Simulation summary

With rigid-ion Morse (force field), we obtain for barium strontium zirconium oxide (BaSrZr$_2$O$_6$) [Amm2, orthorhombic] (under biaxial strain of +3% in the (100) plane, other dimensions fixed) (remark: doubtful) an elastic strain energy of 33.58 meV atom⁻¹ and an avg. in-plane stress (+ = tension) of 11.21 GPa.
With PET-MAD-S 1.6 (machine-learned potential), we obtain for HfTiB2 [Pmc21] (-1% uniaxial strain along [100]) an elastic strain energy of 1.568 meV atom⁻¹ and a longitudinal stress in uniaxial tension (+) or compression (−) of -4.237 GPa.
Calculations on cubic Hf$_3$N$_4$ [I$\bar{4}$3d, cubic] (under biaxial strain of +2% in the (111) plane) with DFT (PBE) (remark: doubtful) yield an elastic strain energy of 8.700 meV atom⁻¹.
Calculations on a sheet of HfSn3Se8 (-1% biaxial strain in its plane) with PET-OMAD-S (machine-learned potential) yield an elastic strain energy of 1.956 meV atom⁻¹ and a mean in-plane 2D stress (positive = tensile) of -0.773 N/m.
Calculations on 14H-CSi (under biaxial strain of +0.75% in the (10$\bar{1}$0) plane) with DFT (PBE) yield an elastic strain energy of 1.899 meV atom⁻¹ and an avg. in-plane stress (+ = tension) of 3.905 GPa.
With DFT (PBEsol), we obtain for Cs$_2$I$_2$Ni$_3$P$_2$ [Fmm2, orthorhombic] (under biaxial strain of +1% in the (100) plane, other dimensions fixed) an elastic strain energy of 0.451 meV atom⁻¹ and an avg. in-plane stress (+ = tension) of 0.322 GPa.
With rigid-ion Morse (force field), we obtain for Mg$_2$O$_6$SiTi [R3, rhombohedral] (uniaxial strain ε = -2.4% along [11$\bar{2}$0]) an elastic strain energy of 4.853 meV atom⁻¹ and a longitudinal stress in uniaxial tension (+) or compression (−) of -6.717 GPa.
With DFT (PBE), we obtain for BaHgPb [C2/m] (+4.5% biaxial strain in the (001) plane, other dimensions held) an elastic strain energy of 26.60 meV atom⁻¹ and an avg. in-plane stress (+ = tension) of 2.362 GPa.
With r2SCAN meta-GGA, we obtain for scandium gallium nitride (ScGaN$_2$) [R$\bar{3}$m, rhombohedral] (under biaxial strain of +1% in the (10$\bar{1}$0) plane, other dimensions fixed) an elastic strain energy of 3.329 meV atom⁻¹ and an avg. in-plane stress (+ = tension) of 5.247 GPa.
With MACE-MPA-0 (machine-learned potential), we obtain for Zr2MnCoSe2 [R3m] (-1% biaxial strain in the (0001) plane) an elastic strain energy of 1.755 meV atom⁻¹ and an avg. in-plane stress (+ = tension) of -1.606 GPa.
With PET-OMat-S (machine-learned potential), we obtain for PtBi2 [P31m] (-4.5% biaxial strain in the (0001) plane, other dimensions held) an elastic strain energy of 47.95 meV atom⁻¹ and an avg. in-plane stress (+ = tension) of -6.870 GPa.
Calculations on Al$_2$AsP [P3m1, trigonal] (-3% [0001] uniaxial strain, lateral dimensions fixed) with PET-MAD-S 1.6 (machine-learned potential) yield an elastic strain energy of 9.965 meV atom⁻¹ and a longitudinal stress in uniaxial tension (+) or compression (−) of -5.049 GPa.
With DFT (PBE), we obtain for ordered PbS0.2Se0.2Te0.6 [I4mm] (+0.8% uniaxial deformation along [001]) an elastic strain energy of 0.304 meV atom⁻¹ and a longitudinal stress in uniaxial tension (+) or compression (−) of 0.344 GPa.
Calculations on GaAl2N3 [C222] (+2% biaxial strain in the (100) plane) with PET-OMat-S (machine-learned potential) yield an elastic strain energy of 7.603 meV atom⁻¹ and an avg. in-plane stress (+ = tension) of 5.337 GPa.
Calculations on zinc-blende InP (under biaxial strain of +1% in the (001) plane) with PET-OMat-S (machine-learned potential) yield an elastic strain energy of 1.273 meV atom⁻¹ and an avg. in-plane stress (+ = tension) of 0.781 GPa.
Calculations on CGe$_2$O$_2$ [I$\bar{4}$m2, tetragonal] (under biaxial strain of +0.5% in the (001) plane) with SevenNet-l3i5+D3(BJ) (machine-learned potential) (remark: doubtful: it relaxed to a cell whose proportions differ from the given one's by over 8%) yield an elastic strain energy of 0.383 meV atom⁻¹ and an avg. in-plane stress (+ = tension) of 0.917 GPa.
With PET-MAD-S 1.6 (machine-learned potential), we obtain for tin silicide (SnSi$_3$) [Fmm2, orthorhombic] (+5.4% shear deformation between [100] and [001]) an elastic strain energy of 8.038 meV atom⁻¹ and a shear stress of 1.902 GPa.
With PET-OMAD-S (machine-learned potential), we obtain for GeNi$_6$Si [P4/mmm, tetragonal] (under biaxial strain of -3% in the (001) plane, other dimensions fixed) an elastic strain energy of 31.84 meV atom⁻¹ and an avg. in-plane stress (+ = tension) of -17.15 GPa.
Calculations on AsGa$_2$P [Cm, monoclinic] (under biaxial strain of +3.6% in the (010) plane) with DFT (PBEsol) yield an elastic strain energy of 26.07 meV atom⁻¹ and an avg. in-plane stress (+ = tension) of 5.242 GPa.
Calculations on CdGeHfO$_6$Zn [R3, rhombohedral] (under biaxial strain of +2.25% in the (0001) plane, other dimensions fixed) with DFT (PBE) yield an elastic strain energy of 15.81 meV atom⁻¹ and an avg. in-plane stress (+ = tension) of 9.587 GPa.
Calculations on rhombohedral BaO$_3$Ti (uniaxial strain ε = -0.8% along [0001]) with DFT (PBE) yield an elastic strain energy of 0.604 meV atom⁻¹ and a longitudinal stress in uniaxial tension (+) or compression (−) of -1.618 GPa.
With PET-MAD-S 1.6 (machine-learned potential), we obtain for In2TeS [Fmmm] (-0.8% uniaxial strain along [001]) an elastic strain energy of 0.141 meV atom⁻¹ and a longitudinal stress in uniaxial tension (+) or compression (−) of -0.201 GPa.
Calculations on tungsten molybdenum selenide (WMoSe$_4$) [C2/m, monoclinic] (uniaxial strain ε = -3% along [010]) with CHGNet 0.3.0+D3(BJ) (machine-learned potential) yield an elastic strain energy of 6.534 meV atom⁻¹ and a longitudinal stress in uniaxial tension (+) or compression (−) of -3.437 GPa.
With PET-OMat-S (machine-learned potential), we obtain for the Ni-Cu-Al compound NiCuAl$_2$ [P4/mmm, tetragonal] (uniaxial strain ε = +2% along [001]) an elastic strain energy of 0.865 meV atom⁻¹ and a longitudinal stress in uniaxial tension (+) or compression (−) of 1.059 GPa.